An O atom (in a molecule with no bond to the surface; bonded to H and O; accepting an H bond from O, donating an H bond to O; one of 2 alike) of intact adsorbed H2O2 on amorphous Al₂O₃ with 7.2 OH groups/nm² (adsorbed at a surface density of 0.90 × 10¹⁴ per cm²) was studied in r²SCAN on r²SCAN+rVV10 geometries (remark: one small patch, and a learned potential made the glass; the surface is metastable, as it has a lower form; less sure, as electrons probably drifted into a level that the hole pulls down), where its Bader charge of O (with the core hole, counting its charge) equals -0.40 e and its adsorbate's gain of Bader electrons with the core hole (which overstates the charge transfer) equals 0.25.
Within r²SCAN+rVV10, the HF-exposed hydroxylated wurtzite ZnO(0001) surface (initially 5.6 bridging OH per nm², 1.8 HF per nm² adsorbed) (cell area 1.08 nm²) (remark: a rebuilt layer, which a real surface needn't reach; from a provisional projection; the polar slab has an unscreened field) is found to have a mean ICOHP of the intact back bonds to O before the modification (surface Zn bonded to 1 F of the added atoms) of -1.95 eV and a mean ICOHP of the intact back bonds to O after the modification (surface Zn bonded to 1 F of the added atoms) of -2.04 eV.
Si–O bond cleavage in Si(OH)₃-OSn(OH)₃ (tin silicate cluster model) by HF with H₃O⁺ in aqueous solution (3 additional explicit water molecules, 1 M preassociated etchant, associative pathway) was studied in PBE0-D3(BJ)/SMD//B3LYP-D4 (remark: this method missed its lab check; includes the metal's uptake of water; the metal may hold too few waters; forms with a further bridge, which can be much lower, were left out), where its Gibbs energy of the reactant complex relative to the separated reactants (25 °C) equals -56.8 kJ/mol, its Gibbs energy of the first transition state relative to the separated reactants (Si-F forms and H transfer, 25 °C) equals -7.5 kJ/mol, its Gibbs energy of the first intermediate relative to the separated reactants (adduct, 25 °C) equals -22.1 kJ/mol, its Gibbs energy of the second transition state relative to the separated reactants (2 H transfers, 25 °C) equals -15.8 kJ/mol, its Gibbs energy of the second intermediate relative to the separated reactants (adduct, 25 °C) equals -41.1 kJ/mol and its Gibbs energy of the third transition state relative to the separated reactants (Si-O breaks, 25 °C) equals -22.5 kJ/mol.
A Mn-on-Si substitution in beta-Si₃N₄ (space group P6₃/m) (charge -1, spin 2, about Cs symmetry, nucleus: Mn with 4 N at 1.85 to 1.93 Å, part of the defect and with the most spin) was studied in r²SCAN on HSE06 geometries (remark: not checked against measurements; the sign means little, as η is near 1), where its quadrupole coupling eQVzz/h of ⁵⁵Mn equals 84.8 MHz.
wurtzite BeO with Mg on 25% of the cation sites (stress-free, one quasi-random Be36Mg12O48 cell, single domain) was studied in r²SCAN (remark: not checked against measurements), where its piezoelectric constant d33 equals 6.2 pm/V, its piezoelectric constant d31 equals -2.8 pm/V, its piezoelectric constant d15 equals -1.7 pm/V and its piezoelectric constant d33,f of a clamped film (along c) equals 4.12 pm/V.
The reaction Hf(NEtMe)4 → C12H31HfN4* + H* (by C-H scission; Hf(NEtMe)4 = tetrakis(ethylmethylamido)hafnium) on bare Ru(0001) (1.01 nm² cell) was studied in r²SCAN+rVV10 (remark: this method missed its lab check on barriers; crowded by its periodic images), where its activation barrier (from the adsorbed state) equals 0.40 eV and its transition-state energy (relative to the separated reactants) equals -3.46 eV.
Within r²SCAN, an In atom (bonded to 5 O; 3.74 Å from the defect) at an O vacancy holding one H (charge -1; as H on metal; the missing O was bonded to 2 In and 2 Zn; nearest metals Ga at 1.6 Å, In at 1.6 Å, Zn at 2.1 Å, Ga at 3.2 Å and Zn at 3.4 Å) in amorphous In-Ga-Zn oxide (In:Ga:Zn = 3:1:1) (remark: such values missed their lab check, which had only other elements; a learned potential made the glass; it may ionize in a larger cell; metals trap two of the electrons, and in HSE06 such forms are almost never as stable as charge +1) is found to have a quadrupole coupling C_Q of ¹¹⁵In of 317 MHz and a field-gradient asymmetry η of 0.85.
dissociation of adsorbed CH₂C into adsorbed CH₂ and adsorbed C on the Si-terminated (112) surface of tetragonal WSi₂ was studied in rev-vdW-DF2 (remark: this method missed its lab check; the surface itself rearranges; the saddle has no imaginary mode on a rigid slab; the saddle is mainly another motion than the bond's breaking), where its activation barrier from the adsorbed reactant equals 1.20 eV.
The reaction La-O + NH3 → La-NH2 + H-O of one molecule with one La-O bond in amorphous LaAlO3 (at one 2.28 Å bond picked for a low transition state, with the attacked La bonded to 6 O, and the leaving O to 3 La at angles of 103° and 114° to the bond) was studied in r²SCAN+rVV10 (remark: this method missed its lab check on reaction energies; a learned potential made the glass; other bonds change too; the search is unsure in glasses with a metal; the attacked bond doesn't fully break), where its free energy of reaction (each gas at 1 bar, 25 °C) equals 0.08 eV, its free energy of reaction (each gas at 1 bar, 400 °C) equals 0.72 eV and its free energy of reaction (each gas at 1 bar, 900 °C) equals 1.52 eV.
Within r²SCAN, Ca₂Cu₂Ga (space group Immm) (relaxed using the r2SCAN functional, a the shortest axis and c the longest) is found to have a mean Fermi velocity of 6.70 ×10⁵ m/s.
Within ωB97M-V//ωB97X-D3(BJ), the gas-phase dissociative ionization e⁻ + Ru(allyl)I(CO)3 → Ru(allyl)(CO)3⁺ + I + 2 e⁻ (remark: not checked against measurements) is found to have a thermochemical threshold energy at 0 K of 9.04 eV.
Ni(iPr-amd)2 adsorbed on Al/Ni-terminated NiAl(110) precovered with 12.2 Al per nm² (1.64 nm² cell, iPr-amd: N,N'-diisopropylacetamidinate) was studied in rev-vdW-DF2, where its net Bader charge on the adsorbate equals -0.31 e, its work function change on adsorption equals -1.29 eV and its highest harmonic wavenumber of the adsorbate equals 3041 cm-1.